DFT results

Compound; Symmetry; Case; Theory; Remark; Formation enthalpy [eV]
Al6N5P; P3m1; neutral interstitial hydrogen, pure-element reservoirs, 36-atom supercell; PET-OMat-S (machine-learned potential); -; 1.06
cubic LuCu5; -; neutral copper-on-lutetium antisite, supercell of 24 atoms, under lutetium-rich conditions; PW91; doubtful: it includes the strain energy of another functional's geometry; 2.37
Ga2AlP2As; Cm; neutral Ga vacancy (next to 2 As and 2 P), 36-atom cell, from the pure elements; PET-OMAD-S+D3(BJ) (machine-learned potential); -; 3.79
TaNb3N4; Cm; neutral niobium vacancy defect (site 2 of 3), pure-element reservoirs, 24-atom supercell; PET-MAD-S 1.6 (machine-learned potential); -; 2.57
Ge3N4; P31c; neutral Li interstitial, 28-atom cell, Ge-rich; AM05; -; -0.13
3C-SiC; -; neutral interstitial fluorine, supercell of 54 atoms, under silicon-rich conditions; PBE; doubtful: it includes the strain energy of another functional's geometry; 2.91
Ti3TaAl8; Imm2; neutral Al vacancy (site 4 of 8), 24-atom cell, from the pure elements; MACE-MPA-0 (machine-learned potential); -; 2.33
laffittite (AgHgAsS3); -; neutral sulfur vacancy defect (next to 2 Ag, 1 As and 1 Hg), pure-element reservoirs, 36-atom supercell; PBEsol; -; 1.66